{"formula": "amorphous InGaZnO4 (a-InGaZnO4)", "case": "O atom (neighbours Ga at 1.85 Å (which has 4 O), Zn at 2.11 Å (4 O), Zn at 2.14 Å (4 O), In at 2.17 Å (6 O)), defect-free, quenched sample 2", "xc": "r²SCAN ΔSCF", "remark": "not checked against measurements; a learned potential made the glass", "oxygen 1s core-level binding energy minus its mean value in the film without defects [eV]": 0.64}